Simulation summary

Compound	Space group	System	Method	Remark	Result
α-Al2O3	R-3c	interstitial Ru, charge +3, spin 1/2, about C1 symmetry, nucleus: Al with 6 O at 1.85 to 1.92 Å and 1 Ru at 2.26 Å, part of the defect, 2.26 Å from the atom with the most spin	HSE	the isotropic part lacks core polarization	principal ²⁷Al hyperfine coupling of smallest magnitude -5.60 MHz; intermediate-magnitude principal component of A(²⁷Al) -8.49 MHz; principal ²⁷Al hyperfine coupling of largest magnitude -8.51 MHz
amorphous Ga-Zn oxide (Ga:Zn = 2:1)	-	O atom (of a hydroxyl; neighbours Ga at 1.88 Å (which has 5 O), Zn at 1.90 Å (4 O); H at 0.989 Å; 0.99 Å from the defect) at interstitial H (charge +1; as a hydroxyl; nearest metals Ga at 2.4 Å, Zn at 2.5 Å, Zn at 2.6 Å, Ga at 2.7 Å and Ga at 3.0 Å)	r2SCAN ΔSCF	a learned potential made the glass; includes a lasting rearrangement of the glass; without the cell's charged background, about 0.2 eV higher per unit of positive charge	O 1s core-level shift (CLS) from the mean O binding energy in the pristine film 0.41 eV